Calculated properties

With DFT (PBEsol), we obtain for MnAlSn (Pnma, orthorhombic) ((001)-plane biaxial strain: +0.8%) a lowest optical phonon at the zone centre (negative if imaginary) of 95.12 cm⁻¹.

Calculations on SrCdSi (P63/mmc, hexagonal) (keeping the SrAgSi lattice) with optPBE-vdW (remark: without LO-TO splitting) yield a highest zone-center phonon frequency of 308 cm⁻¹.

With DFT (PBEsol), we obtain for CuVO3 (Cm) a formation energy of -1.74 eV per atom.

Calculations on Mg2ScPt3 (P4/mmm, tetragonal) with MACE-MPA-0 (machine-learned potential) yield a lowest optical phonon at the zone centre (negative if imaginary) of 75.04 cm⁻¹.

Calculations on Ir2Ni (P-3m1, trigonal) (uniaxial strain ε = +2% along [11-20]) with hybrid DFT (HSE06) (remark: without LO-TO splitting) yield a highest zone-center phonon frequency of 262 cm⁻¹.

Calculations on ZnSnP2 (P-4m2) with DFT (r2SCAN) yield a lattice constant a of 4.002 Å, a lattice constant c of 5.632 Å, a density of 4.529 g/cm³, a mean distance to the nearest neighbour of 2.412 Å, a shortest distance from P to its first shell of neighbours of 2.375 Å and a longest distance from P to its first shell of neighbours of 2.523 Å. When ZnSnP2 (chalcopyrite, I-42d) is measured, the density is 4.53 g/cm³ (from lattice constants).

Calculations on HfTiRuPtSb2 (Cc, monoclinic) with hybrid DFT (HSE06) yield a theoretical band gap of 1.55 eV.

With GFN1-xTB (tight binding), we obtain for ordered Sn0.25Si0.75 (P3m1, trigonal) (uniaxial strain ε = -2% along [0001]) an energy relative to the unstrained cell of 3.961 meV/atom and a uniaxial stress, positive in tension of -2.674 GPa.

With PET-OMat-S (machine-learned potential), we obtain for Hf3ZrTi2N6 (P4/mmm, tetragonal) (remark: without LO-TO splitting) a highest zone-center phonon frequency of 605 cm⁻¹.

Calculations on ordered Ba0.5Sr0.5 (P63/mmc, hexagonal) with DFT (PBEsol) yield a resistivity times mean free path, ρλ (along c) of 28.65 10⁻¹⁶ Ω m².

Calculations on AlB4N5 (I-4m2) (-2.25% biaxial strain in the (001) plane, other dimensions held) with GFN1-xTB (tight binding) yield an energy relative to the unstrained cell of 16.92 meV/atom and a mean in-plane stress, positive in tension of -18.32 GPa.

Calculations on LuZrGe (P4/nmm, tetragonal) (keeping the ScZrGe lattice) with DFT (PBEsol) yield a resistivity times mean free path, ρλ (along c) of 23.70 10⁻¹⁶ Ω m².

Calculations on Pt2NiGa (P4/mmm) (+6.75% shear strain between [001] and [100]) with HSE12s yield a theoretical band gap of 0.00 eV.

Calculations on Ti3AlN (P4/mbm, tetragonal) (keeping the Ti3GaN lattice) with TM yield a density of states within about 0.4 eV of the Fermi level of 0.778 states/eV per atom.

Calculations on Ge2MnTe4 (C2/m, monoclinic) with hybrid DFT (HSE06) yield a net magnetic moment of 0.56 μB per atom.

Calculations on SnPb5Si2 (I-4, tetragonal) with rev-vdW-DF2 yield a formation energy of 0.36 eV per atom.

With r²SCAN+D4, we obtain for beryllium telluride (P42/mnm, tetragonal) (+2% strain along [110], no Poisson relaxation) a theoretical smallest direct gap of 2.617 eV. In experiments on unstrained BeTe (F-43m), the smallest direct gap is 4.2 eV.

Calculations on Ga3NPSb (P3m1, trigonal) (pressurized to 8 GPa) with DFT (LDA) yield a theoretical band gap of 0.00 eV.

Calculations on MgHfGa2 (P4/mmm, tetragonal) with DFT (r2SCAN) yield a resistivity from phonons at 300 K (in the basal plane) of 11.06 μΩ cm, a resistivity from phonons at 300 K (along c) of 9.314 μΩ cm, an electron-phonon coupling constant λ of 0.286 and an electrons' mean free path at 300 K of 13.90 nm.

With hybrid DFT (HSE06), we obtain for SrYScTe4 (P2/m, monoclinic) a formation energy of -1.68 eV per atom.

Calculations on Pb2CdS2Se (P-3m1, trigonal) with DSH+SOC yield a theoretical band gap of 0.86 eV.

With MS-PBEl, we obtain for TiOs2Ge (Fm-3m, cubic) a volume of 14.0 Å³ per atom.

Calculations on ε-Cu3Sn (Pmmn) (-0.8% biaxial strain in the (001) plane) with SevenNet-l3i5 (machine-learned potential) yield a lowest optical phonon at the zone centre (negative if imaginary) of 73.05 cm⁻¹.

With DFT (PBEsol), we obtain for ordered Sc0.8Ga0.2N (Immm, orthorhombic) (remark: doubtful) a mean electronic relative permittivity of 10.97 and a long-wavelength refractive index (mean over directions) of 3.313.

With hybrid DFT (HSE06), we obtain for SrMgAuSi2 (F222, orthorhombic) a density of states within about 0.4 eV of the Fermi level of 0.196 states/eV per atom.

With hybrid DFT (HSE06), we obtain for Hf6Ag5Au (Cmm2, orthorhombic) a density of states within about 0.4 eV of the Fermi level of 0.415 states/eV per atom.

With SCAN, we obtain for SrAu2Cd (R-3m) a theoretical band gap of 0.00 eV.

Calculations on Ca2NI (P63/mmc, hexagonal) (+3% (10-10) biaxial strain, out-of-plane dimension fixed) with B3LYP yield a theoretical smallest direct gap of 3.653 eV.

Calculations on CdAu2F8 (C2/m, monoclinic) (keeping the MgAu2F8 lattice) with BEEF-vdW yield a theoretical smallest direct gap of 1.808 eV.

With hybrid DFT (HSE06), we obtain for Sc3Ni2Zn (P4/mmm) (remark: without LO-TO splitting) a highest zone-center phonon frequency of 266 cm⁻¹.

Calculations on Al2TeSe4 (I4/m, tetragonal) ((001)-plane biaxial strain: +2%) with PET-MAD-S 1.6 (machine-learned potential) yield a mean lattice thermal conductivity at 300 K of 3.778 W/(m K), a lattice thermal conductivity across the c axis at 300 K of 3.260 W/(m K), a lattice thermal conductivity along the c axis at 300 K of 4.814 W/(m K) and a mean lattice thermal conductivity at 300 K with a single isotope of each element of 3.856 W/(m K).

With MACE-MPA-0 (machine-learned potential), we obtain for Pd6Ge2S (P-62m, hexagonal) (remark: doubtful: it relaxed to a cell whose proportions differ from the given one's by over 8%) a formation energy of -0.37 eV per atom.